First-principles data

We ran B2GP-PLYP-D3(BJ)//ωB97X-D3(BJ) on dissociative electron ionisation of an isolated SbCl2I molecule into SbCl2⁺, atomic iodine and 2 outgoing electrons (remark: not checked against measurements) and found that its thermochemical onset at 0 K is 10.45 eV.